formula, space group, theory, result
YGaB2O6, R-3, SevenNet-0 (machine-learned potential), modulus of rigidity (Hill average) 64.17 GPa; Young's modulus E in the Hill approximation 168.2 GPa; stiffness matrix element C11 294.8 GPa; stiffness matrix element C12 121.8 GPa; stiffness matrix element C13 91.77 GPa; stiffness matrix element C33 182.5 GPa
rhombohedral Sc4Ag2PdAl, "R-3m, #166", SevenNet-0 (machine-learned potential), modulus of rigidity (Hill average) 11.41 GPa; Young's modulus E in the Hill approximation 32.66 GPa; stiffness matrix element C11 97.26 GPa; stiffness matrix element C12 71.17 GPa; stiffness matrix element C13 64.98 GPa; stiffness matrix element C33 124.9 GPa
trigonal ordered Mg0.25Cd0.5Hg0.25Se, "P3m1, #156", PET-OMat-S (machine-learned potential), modulus of rigidity (Hill average) 15.31 GPa; Young's modulus E in the Hill approximation 41.21 GPa; stiffness matrix element C11 66.36 GPa; stiffness matrix element C12 37.30 GPa; stiffness matrix element C13 30.42 GPa; stiffness matrix element C33 71.56 GPa
orthorhombic Fe2Co3PtNi2, "Cmmm, #65", EAM (force field), modulus of rigidity (Hill average) 54.05 GPa; Young's modulus E in the Hill approximation 146.8 GPa; Poisson's ratio νH in the Hill approximation 0.358; polycrystalline longitudinal sound velocity 4.734 km/s; transverse elastic wave velocity in the polycrystal 2.224 km/s; Debye temperature derived from elastic moduli 331.0 K
monoclinic Tl2Cu2ZrSe4, "C2/m, #12", SevenNet-0 (machine-learned potential), modulus of rigidity (Hill average) 7.52 GPa; Young's modulus E in the Hill approximation 20.09 GPa; Poisson's ratio νH in the Hill approximation 0.335; polycrystalline longitudinal sound velocity 2.053 km/s; transverse elastic wave velocity in the polycrystal 1.022 km/s; Debye temperature derived from elastic moduli 118.1 K
BAl3As2P2, Pm, SevenNet-0 (machine-learned potential), modulus of rigidity (Hill average) 34.46 GPa; Young's modulus E in the Hill approximation 90.67 GPa; Poisson's ratio νH in the Hill approximation 0.316; empirically estimated Vickers hardness 5.204 GPa; polycrystalline longitudinal sound velocity 6.277 km/s; transverse elastic wave velocity in the polycrystal 3.258 km/s
Mg2HgZn2Te5, R3m, MACE-MPA-0 (machine-learned potential), modulus of rigidity (Hill average) 15.11 GPa; Young's modulus E in the Hill approximation 39.91 GPa; stiffness matrix element C11 61.54 GPa; stiffness matrix element C12 27.80 GPa; stiffness matrix element C13 21.91 GPa; stiffness matrix element C33 67.97 GPa
cubic UCo4In, "F-43m, #216", PET-OMat-S (machine-learned potential), modulus of rigidity (Hill average) 48.22 GPa; Young's modulus E in the Hill approximation 131.3 GPa; stiffness matrix element C11 202.3 GPa; stiffness matrix element C12 135.7 GPa; stiffness matrix element C44 61.79 GPa; Poisson's ratio νH in the Hill approximation 0.361
cubic RbVBr6, "F-43m, #216", PET-OMat-S (machine-learned potential), modulus of rigidity (Hill average) 1.46 GPa; Young's modulus E in the Hill approximation 4.02 GPa; stiffness matrix element C11 6.38 GPa; stiffness matrix element C12 4.83 GPa; stiffness matrix element C44 2.23 GPa; Poisson's ratio νH in the Hill approximation 0.375
rhombohedral ordered Zn0.75Cd0.25S0.5Se0.5, "R-3m, #166", MACE-MPA-0 (machine-learned potential), modulus of rigidity (Hill average) 21.84 GPa; Young's modulus E in the Hill approximation 59.47 GPa; stiffness matrix element C11 97.03 GPa; stiffness matrix element C12 68.58 GPa; stiffness matrix element C13 47.96 GPa; stiffness matrix element C33 122.2 GPa
trigonal Hf6CO2, "P-31m, #162", PET-MAD-S 1.6 (machine-learned potential), modulus of rigidity (Hill average) 78.62 GPa; Young's modulus E in the Hill approximation 201.7 GPa; stiffness matrix element C11 249.0 GPa; stiffness matrix element C12 111.8 GPa; stiffness matrix element C13 98.20 GPa; stiffness matrix element C33 280.2 GPa
monoclinic PbN3Cl, "P21/m, #11", PET-OMAD-S (machine-learned potential), modulus of rigidity (Hill average) 17.66 GPa; Young's modulus E in the Hill approximation 46.65 GPa; Poisson's ratio νH in the Hill approximation 0.321; polycrystalline longitudinal sound velocity 3.443 km/s; transverse elastic wave velocity in the polycrystal 1.768 km/s; Debye temperature derived from elastic moduli 230.4 K
monoclinic Cu2GeTe3 (copper germanium telluride), "Cm, #8", MACE-MPA-0 (machine-learned potential), modulus of rigidity (Hill average) 13.63 GPa; Young's modulus E in the Hill approximation 36.87 GPa; Poisson's ratio νH in the Hill approximation 0.352; polycrystalline longitudinal sound velocity 3.220 km/s; transverse elastic wave velocity in the polycrystal 1.538 km/s; Debye temperature derived from elastic moduli 169.6 K
monoclinic Cu5AuAgIn5, "Cm, #8", SevenNet-l3i5 (machine-learned potential), modulus of rigidity (Hill average) 17.86 GPa; Young's modulus E in the Hill approximation 49.50 GPa; Poisson's ratio νH in the Hill approximation 0.386; polycrystalline longitudinal sound velocity 3.343 km/s; transverse elastic wave velocity in the polycrystal 1.441 km/s; Debye temperature derived from elastic moduli 180.8 K
monoclinic Sn2Ge4SeTe5, "C2/m, #12", SevenNet-0 (machine-learned potential), modulus of rigidity (Hill average) 25.60 GPa; Young's modulus E in the Hill approximation 62.19 GPa; Poisson's ratio νH in the Hill approximation 0.215; polycrystalline longitudinal sound velocity 3.409 km/s; transverse elastic wave velocity in the polycrystal 2.054 km/s; Debye temperature derived from elastic moduli 221.7 K
monoclinic Ga2AlPSe3, "Cm, #8", PET-MAD-S 1.6 (machine-learned potential), modulus of rigidity (Hill average) 30.17 GPa; Young's modulus E in the Hill approximation 74.36 GPa; Poisson's ratio νH in the Hill approximation 0.232; polycrystalline longitudinal sound velocity 4.452 km/s; transverse elastic wave velocity in the polycrystal 2.629 km/s; Debye temperature derived from elastic moduli 302.3 K